Computed values

Li7Cu2Si (Imma) by r2SCAN meta-GGA → density 2.21 g/cm³, cohesive energy 2.41 eV/atom, states at Fermi level 0.25 per eV per atom
FeBrF (C2/m) by r2SCAN+rVV10 → largest atomic moment 3.39 μB, magnetisation 0.00 T, lead of parallel spins over the best other order -3 meV per magnetic atom
AuVS2 (R-3m) by r2SCAN meta-GGA → largest atomic moment 1.59 μB, magnetisation 0.00 T, size of the spin polarisation at Fermi level 0.0 %
Ti6Ni7Ge6 (Cm), no spin by DFT (PBE) → formation energy -0.63 eV per atom
La4Cu3ReO12 (P63/mmc) by r2SCAN meta-GGA → volume 15.1 Å³ per atom
Cs3Sc2Sb3 (P-62m) by HSE06 hybrid DFT → calculated least direct gap 1.02 eV
BaHgSnS4 (Ama2) by DFT (PBE) → net magnetic moment 0.00 μB per atom
ReCoP (Pnma) by r2SCAN+rVV10 → volume 11.6 Å³ per atom
Co3H (P6322), transition: Curie by PBE linear response, Monte Carlo → Curie temperature by linear response 1555 K
Co5O8 (F-43m) by r2SCAN meta-GGA → formation energy -1.22 eV per atom
FeNbMoO7 (R3) by r2SCAN meta-GGA → net magnetic moment 0.00 μB per atom
NbNiGa (F-43m) by r2SCAN meta-GGA → formation energy -0.44 eV per atom
AuMoO2F4 (P-1) by r2SCAN meta-GGA → formation energy -1.92 eV per atom
BeB2C2 (Cc) by r2SCAN meta-GGA → calculated band gap 1.60 eV
RbKIF2 (I4/mmm) by r2SCAN+rVV10 → formation energy -2.32 eV per atom
Ti3Co4Si3 (P3m1) by r2SCAN meta-GGA → density 5.96 g/cm³, cohesive energy 5.38 eV/atom
CsAgS (Cmcm) by optB86b-vdW → calculated least direct gap 2.23 eV
Na2CaTa2O7 (I4/mmm) by r2SCAN+rVV10 → shear modulus 60.9 GPa, Young's modulus 158 GPa
CaAu2Si2 (I4/mmm) by r2SCAN meta-GGA → formation energy -0.51 eV per atom
Dy3CuSiSe7 (P63) by r2SCANh (remark: 4f levels left out) → calculated least direct gap 2.70 eV
CuSiB6S2 (P-1) by r2SCAN+rVV10 → volume 11.7 Å³ per atom
LuTh2Te7 (P21/m), ISPIN = 1 by r2SCAN+rVV10 → calculated band gap 0.00 eV
PbSO4 (I41/a) by r2SCAN+rVV10 → volume 13.0 Å³ per atom
NiPSe3 (C2/m) by r2SCAN linear response → mean-field Néel temperature by linear response 247 K